Sr$_{2}$Co$_{2}$ScN$_{3}$ (C2/m, #12) / DFT-r2SCAN / mass density: 4.94 g/cm3 / atomization energy per atom: 4.86 eV atom⁻¹ / DOS at the Fermi level: 0.112 per eV per atom
Mg2SiO4 (Fd-3m) / DFT-HSE06 / computed E$_{g}$^dir: 7.07 eV; vs measured: Mg2SiO4 (forsterite, Pnma): band gap = 8.8 eV
BaZnSb$_{2}$O$_{5}$ (P$\bar{1}$, #2) / DFT-r2SCAN / total magnetic moment per atom: 0.00 Bohr magnetons per atom
CoNi2P (P42/n) / r2SCAN+rVV10 (remark: the magnetic order is undecided) / largest local moment: 1.70 Bohr magnetons / J$_{s}$: 0.00 T / magnitude of the spin polarization at the Fermi level: 0.00 % / energy by which FM order is favored over the best competing order: -3 meV per magnetic atom
YRhGaSb3 (Cmce) / r2SCAN+rVV10 / volume: 23.1 Å^3/atom
Zn4InP5 (P-3m1) / r2SCAN+rVV10 / mass density: 4.55 g/cm3 / energy relative to the most stable decomposition products: 271 meV/atom / atomization energy per atom: 2.73 eV atom⁻¹ / DOS at the Fermi level: 0.38 per eV per atom
NbWMn₆ (P4/nmm, no. 129) / DFT-r2SCAN / mass density: 8.13 g/cm3 / energy relative to the most stable decomposition products: 35 meV/atom / atomization energy per atom: 4.21 eV atom⁻¹ / DOS at the Fermi level: 0.59 per eV per atom
Y3O4 (C2/m) / DFT-r2SCAN / formation energy: -3.63 eV atom⁻¹
CsAgF$_{6}$ (R$\bar{3}$, #148) / DFT-r2SCAN / total magnetic moment per atom: 0.00 Bohr magnetons per atom
MnPdTeO$_{6}$ (P312, #149) / r2SCAN+U / largest local moment: 2.63 Bohr magnetons / J$_{s}$: 0.00 T / energy by which FM order is favored over the best competing order: -17 meV per magnetic atom
TiTa$_{2}$VCr$_{5}$ (R$\bar{3}$m, #166) / DFT-r2SCAN / rigidity modulus: 88 GPa / tensile modulus: 234 GPa
AgSbSe (P$\bar{3}$m1, #164) / r2SCAN+rVV10 / total magnetic moment per atom: 0.00 Bohr magnetons per atom